Computed values

compound & symmetry & case & theory & remark & hole effective mass (harmonic mean over directions) [m₀] \\
\hline
ReTcLa$_2$Na$_4$N$_8$ & C2 & - & rVV10 & doubtful & 2.183 \\
RhClI2 & C2/m & sheet, 1 layer & HSE12s & doubtful & 1.418 \\